Calculated properties

formula	symmetry	functional	remark	theoretical band gap [eV]
rhombohedral La₂InFeO₆	R3̄	PBEsol	not the ground state	0.4